Simulation summary

PBE0-D4//rev-vdW-DF2 run on solid Cr(C16H22Si2) (C16H22Si2 has SMILES C[Si](C)(c1ccccc1)[Si](C)(C)c1ccccc1), molecular solid, orthorhombic Pnma, 4 formula units per unit cell (remark: the same calculation in rev-vdW-DF2 missed its lab check on differences between like compounds; melting and decomposition are ignored; this method overstates metal-organics' vapor pressures, on average over tenfold; a very soft mode may overstate the entropy and pressure) finished: log10 of the vapor pressure in Pa (25 °C) = -1.6, log10 of the vapor pressure in Pa (100 °C) = 2.1, log10 of the vapor pressure in Pa (150 °C) = 3.8, log10 of the vapor pressure in Pa (200 °C) = 5.2, sublimation temperature at a vapor pressure of 1 Torr = 374 K